Calculated properties

crystal  case  functional  remark  energy relative to the same capacitor with a polar film [meV per formula unit]  part of the energy relative to the polar capacitor that comes from the two interfaces and the field [J/m²]
short-circuited metal-insulator-metal stack of Pt(110), tetragonal P42/nmc Hf$_{0.5}$Zr$_{0.5}$O$_2$(100) and Pt(110)  8 cation planes thick, ordered alloy, clamped to the polar phase's lattice, pseudocubic indices, fourfold axis in the plane along the polar phase's long axis, fcc Pt strained to fit the film, abrupt single-domain model  LDA on r2SCAN+rVV10 geometries  not checked against measurements; the electrode is strained by up to 5.7%; an electrode reconstructed; an electrode reconstructed in the reference capacitor  28  -0.29